DFT results

compound & case & theory & remark & thermochemical threshold energy at 0 K [eV] \\
\hline
gas-phase EI fragmentation HOCH$_{2}$CH$_{2}$OH + e⁻ → [HOCHCH$_{2}$OH]⁺ + H + 2e⁻ & parent molecule: ethylene glycol & CCSD(T)//ωB97X-D3(BJ) & - & 10.66 \\
gas-phase dissociative electron attachment e⁻ + Si(allyl)(OMe)3 → Si(allyl)(OMe)2 + OCH3⁻ & - & r2SCAN-D4//ωB97X-D3(BJ) & not checked against measurements & 3.28 \\